{"formula": "w-aluminium nitride", "case": "point defect As_Al, lowest-energy configuration for each charge state", "xc": "hybrid DFT (HSE06)", "remark": "not checked against measurements", "change in charged-state formation energy at EF = VBM, q = +2, hydrostatic ΔV/V = -1.5% [meV]": 17, "change in charged-state formation energy at EF = VBM, q = +2, hydrostatic ΔV/V = +1.5% [meV]": -15, "formation energy at -2% (001) biaxial strain relative to the unstrained crystal, charge state +2, Fermi level at the valence band maximum [meV]": -338, "formation energy at +2% (001) biaxial strain relative to the unstrained crystal, charge state +2, Fermi level at the valence band maximum [meV]": 354, "ΔE_form (-1% strain, uniaxial stress ∥ [100], q = +2, EF at VBM, most stable orientation) [meV]": -69, "ΔE_form (+1% strain, uniaxial stress ∥ [100], q = +2, EF at VBM, most stable orientation) [meV]": 67}
{"formula": "elemental silicon-I", "case": "nearest-neighbor In_Si–As_Si pair, lowest-energy configuration for each charge state", "xc": "hybrid DFT (HSE06)", "hydrostatic strain-induced shift in formation energy for charge state q = 0 at ΔV/V = -1.5% [meV]": 126, "hydrostatic strain-induced shift in formation energy for charge state q = 0 at ΔV/V = +1.5% [meV]": -124, "E_f(ε) − E_f(0) for charge state q = 0, biaxial strain ε = -2% in the (001) plane, most favorable orientation [meV]": 205, "E_f(ε) − E_f(0) for charge state q = 0, biaxial strain ε = +2% in the (001) plane, most favorable orientation [meV]": -213, "formation enthalpy change of the defect in charge state 0 with uniaxial loading along [110] to -1% strain, preferred orientation [meV]": 46, "formation enthalpy change of the defect in charge state 0 with uniaxial loading along [110] to +1% strain, preferred orientation [meV]": -52}
{"formula": "monoclinic ZrO2", "sg": "P21/c", "case": "Zn on Zr's site, in its lowest form at each charge", "xc": "hybrid DFT (HSE06)", "remark": "not checked against measurements", "change in charged-state formation energy at EF = VBM, q = -2, hydrostatic ΔV/V = -1.5% [meV]": 45, "change in charged-state formation energy at EF = VBM, q = -2, hydrostatic ΔV/V = +1.5% [meV]": -19, "formation energy at -2% (001) biaxial strain relative to the unstrained crystal, charge state -2, Fermi level at the valence band maximum [meV]": 197, "formation energy at +2% (001) biaxial strain relative to the unstrained crystal, charge state -2, Fermi level at the valence band maximum [meV]": -144, "ΔE^f (q = -2, EF = Ev, σ ∥ [100], ε = -1%) [meV]": 77, "ΔE^f (q = -2, EF = Ev, σ ∥ [100], ε = +1%) [meV]": -77}
{"formula": "hcp cobalt metal", "case": "point defect Mo_Co", "xc": "RPBE", "remark": "this method missed its lab check", "formation energy change ΔE_form for a -1.5% hydrostatic change in cell volume [meV]": 66, "formation energy change ΔE_form for a +1.5% hydrostatic change in cell volume [meV]": -64, "formation energy relative to the unstrained crystal at -2% biaxial strain in the (001) plane [meV]": 165, "formation energy relative to the unstrained crystal at +2% biaxial strain in the (001) plane [meV]": -154, "formation energy change ΔE_form (uniaxial stress ∥ [100], -1% strain) [meV]": 24, "formation energy change ΔE_form (uniaxial stress ∥ [100], +1% strain) [meV]": -21}
{"formula": "zinc blende Si0.5Ge0.5", "case": "point defect Cd_Si, ordered alloy, lowest-energy configuration for each charge state", "xc": "hybrid DFT (HSE06)", "remark": "not checked against measurements", "change in charged-state formation energy at EF = VBM, q = -1, hydrostatic ΔV/V = -1.5% [meV]": 94, "change in charged-state formation energy at EF = VBM, q = -1, hydrostatic ΔV/V = +1.5% [meV]": -94, "formation energy relative to the unstrained crystal at -2% biaxial strain in the (001) plane, most stable orientation, defect charge -1, Fermi energy at the valence band edge [meV]": -14, "formation energy relative to the unstrained crystal at +2% biaxial strain in the (001) plane, most stable orientation, defect charge -1, Fermi energy at the valence band edge [meV]": -412, "ΔE_form (-1% strain, uniaxial stress ∥ [110], q = -1, EF at VBM, most stable orientation) [meV]": -78, "ΔE_form (+1% strain, uniaxial stress ∥ [110], q = -1, EF at VBM, most stable orientation) [meV]": -107}
{"formula": "beta-Ga2O3", "sg": "C2/m", "case": "Sb on Ga's site, in its lowest form at each charge", "xc": "hybrid DFT (HSE06)", "remark": "not checked against measurements", "hydrostatic strain-induced shift in formation energy for charge state q = 0 at ΔV/V = -1.5% [meV]": 261, "hydrostatic strain-induced shift in formation energy for charge state q = 0 at ΔV/V = +1.5% [meV]": -256, "change in defect formation energy at -2% biaxial strain in the (001) plane for charge state 0 [meV]": 497, "change in defect formation energy at +2% biaxial strain in the (001) plane for charge state 0 [meV]": -523, "strain-induced shift in formation energy for charge state q = 0, uniaxial stress along [100], ε = -1% [meV]": 59, "strain-induced shift in formation energy for charge state q = 0, uniaxial stress along [100], ε = +1% [meV]": -59}
{"formula": "fcc copper", "case": "point defect Be_Cu", "xc": "DFT (PBEsol)", "remark": "this method missed its lab check", "formation energy change ΔE_form for a -1.5% hydrostatic change in cell volume [meV]": -45, "formation energy change ΔE_form for a +1.5% hydrostatic change in cell volume [meV]": 42, "formation energy relative to the unstrained crystal at -2% biaxial strain in the (111) plane [meV]": -93, "formation energy relative to the unstrained crystal at +2% biaxial strain in the (111) plane [meV]": 55, "formation energy change ΔE_form (uniaxial stress ∥ [100], -1% strain) [meV]": -7, "formation energy change ΔE_form (uniaxial stress ∥ [100], +1% strain) [meV]": 3}
{"formula": "B2 ruthenium monoaluminide", "sg": "Pm-3m", "case": "point defect Ti_Ru", "xc": "DFT (PBEsol)", "remark": "not checked against measurements", "formation energy change ΔE_form for a -1.5% hydrostatic change in cell volume [meV]": 97, "formation energy change ΔE_form for a +1.5% hydrostatic change in cell volume [meV]": -97, "formation energy relative to the unstrained crystal at -2% biaxial strain in the (001) plane [meV]": 107, "formation energy relative to the unstrained crystal at +2% biaxial strain in the (001) plane [meV]": -161, "formation energy change ΔE_form (uniaxial stress ∥ [100], -1% strain) [meV]": 20, "formation energy change ΔE_form (uniaxial stress ∥ [100], +1% strain) [meV]": -26}
{"formula": "quartz (silicon(IV) oxide)", "sg": "P3221", "case": "nearest-neighbor N_O–As_Si pair, lowest-energy configuration for each charge state", "xc": "hybrid DFT (HSE06)", "remark": "not checked against measurements", "hydrostatic strain-induced shift in formation energy for charge state q = 0 at ΔV/V = -1.5% [meV]": -5, "hydrostatic strain-induced shift in formation energy for charge state q = 0 at ΔV/V = +1.5% [meV]": 8, "change in defect formation energy at -2% biaxial strain in the (001) plane for charge state 0 [meV]": -13, "change in defect formation energy at +2% biaxial strain in the (001) plane for charge state 0 [meV]": 29, "formation enthalpy change of the defect in charge state 0 with uniaxial loading along [100] to -1% strain, preferred orientation [meV]": -13, "formation enthalpy change of the defect in charge state 0 with uniaxial loading along [100] to +1% strain, preferred orientation [meV]": 2}
{"formula": "zinc blende gallium monoarsenide", "sg": "F-43m", "case": "nearest-neighbor O_As–B_Ga pair, lowest-energy configuration for each charge state", "xc": "hybrid DFT (HSE06)", "change in charged-state formation energy at EF = VBM, q = -1, hydrostatic ΔV/V = -1.5% [meV]": -192, "change in charged-state formation energy at EF = VBM, q = -1, hydrostatic ΔV/V = +1.5% [meV]": 167, "formation energy relative to the unstrained crystal at -2% biaxial strain in the (001) plane, most stable orientation, defect charge -1, Fermi energy at the valence band edge [meV]": -775, "formation energy relative to the unstrained crystal at +2% biaxial strain in the (001) plane, most stable orientation, defect charge -1, Fermi energy at the valence band edge [meV]": -72, "ΔE_form (-1% strain, uniaxial stress ∥ [110], q = -1, EF at VBM, most stable orientation) [meV]": -282, "ΔE_form (+1% strain, uniaxial stress ∥ [110], q = -1, EF at VBM, most stable orientation) [meV]": -36}
{"formula": "indium gallium zinc oxide", "sg": "P2/m", "case": "nearest-neighbor W_In–Li_Zn pair, cation-ordered phase, lowest-total-energy configuration at each defect charge", "xc": "hybrid DFT (HSE06)", "remark": "not checked against measurements", "change in charged-state formation energy at EF = VBM, q = +2, hydrostatic ΔV/V = -1.5% [meV]": 79, "change in charged-state formation energy at EF = VBM, q = +2, hydrostatic ΔV/V = +1.5% [meV]": -95, "formation energy at -2% (001) biaxial strain relative to the unstrained crystal, charge state +2, Fermi level at the valence band maximum [meV]": -490, "ΔE^f (q = +2, EF = Ev, σ ∥ [100], ε = -1%) [meV]": -2, "ΔE^f (q = +2, EF = Ev, σ ∥ [100], ε = +1%) [meV]": -14}
{"formula": "B2 nickel monoaluminide", "case": "point defect Si_Ni", "xc": "DFT (PBEsol)", "remark": "not checked against measurements", "formation energy change ΔE_form for a -1.5% hydrostatic change in cell volume [meV]": 81, "formation energy change ΔE_form for a +1.5% hydrostatic change in cell volume [meV]": -80, "formation energy relative to the unstrained crystal at -2% biaxial strain in the (001) plane [meV]": 52, "formation energy relative to the unstrained crystal at +2% biaxial strain in the (001) plane [meV]": -105, "formation energy change ΔE_form (uniaxial stress ∥ [100], -1% strain) [meV]": 7, "formation energy change ΔE_form (uniaxial stress ∥ [100], +1% strain) [meV]": -14}
{"formula": "ordered Hf0.5Zr0.5O2", "sg": "Pc", "case": "nearest-neighbor Mg_Hf–F_O pair, ordered alloy, lowest-energy configuration for each charge state", "xc": "hybrid DFT (HSE06)", "remark": "not checked against measurements", "change in charged-state formation energy at EF = VBM, q = -1, hydrostatic ΔV/V = -1.5% [meV]": 13, "change in charged-state formation energy at EF = VBM, q = -1, hydrostatic ΔV/V = +1.5% [meV]": -20, "formation energy at -2% (001) biaxial strain relative to the unstrained crystal, charge state -1, Fermi level at the valence band maximum [meV]": -82, "formation energy at +2% (001) biaxial strain relative to the unstrained crystal, charge state -1, Fermi level at the valence band maximum [meV]": 1, "ΔE^f (q = -1, EF = Ev, σ ∥ [100], ε = -1%) [meV]": -24, "ΔE^f (q = -1, EF = Ev, σ ∥ [100], ε = +1%) [meV]": 15}
{"formula": "B1 zirconium(III) nitride", "case": "point defect Si_Zr", "xc": "DFT (PBEsol)", "remark": "not checked against measurements", "formation energy change ΔE_form for a -1.5% hydrostatic change in cell volume [meV]": -156, "formation energy change ΔE_form for a +1.5% hydrostatic change in cell volume [meV]": 141, "formation energy relative to the unstrained crystal at -2% biaxial strain in the (001) plane [meV]": -405, "formation energy relative to the unstrained crystal at +2% biaxial strain in the (001) plane [meV]": 247, "formation energy change ΔE_form (uniaxial stress ∥ [100], -1% strain) [meV]": -77, "formation energy change ΔE_form (uniaxial stress ∥ [100], +1% strain) [meV]": 57}
{"formula": "C54 TiSi2", "sg": "Fddd", "case": "Sb on Ti's site", "xc": "DFT (PBEsol)", "remark": "not checked against measurements", "formation energy change ΔE_form for a -1.5% hydrostatic change in cell volume [meV]": 166, "formation energy change ΔE_form for a +1.5% hydrostatic change in cell volume [meV]": -170, "formation energy relative to the unstrained crystal at -2% biaxial strain in the (001) plane [meV]": 151, "formation energy relative to the unstrained crystal at +2% biaxial strain in the (001) plane [meV]": -263, "formation energy change ΔE_form (uniaxial stress ∥ [100], -1% strain) [meV]": 7, "formation energy change ΔE_form (uniaxial stress ∥ [100], +1% strain) [meV]": -24}
{"formula": "zinc-blende AlAs", "sg": "F-43m", "case": "O on As's site, in its lowest form at each charge", "xc": "hybrid DFT (HSE06)", "remark": "not checked against measurements", "change in charged-state formation energy at EF = VBM, q = +1, hydrostatic ΔV/V = -1.5% [meV]": -144, "change in charged-state formation energy at EF = VBM, q = +1, hydrostatic ΔV/V = +1.5% [meV]": 135, "formation energy relative to the unstrained crystal at -2% biaxial strain in the (001) plane, most stable orientation, defect charge +1, Fermi energy at the valence band edge [meV]": -145, "formation energy relative to the unstrained crystal at +2% biaxial strain in the (001) plane, most stable orientation, defect charge +1, Fermi energy at the valence band edge [meV]": 298, "ΔE_form (-1% strain, uniaxial stress ∥ [110], q = +1, EF at VBM, most stable orientation) [meV]": -32, "ΔE_form (+1% strain, uniaxial stress ∥ [110], q = +1, EF at VBM, most stable orientation) [meV]": 30}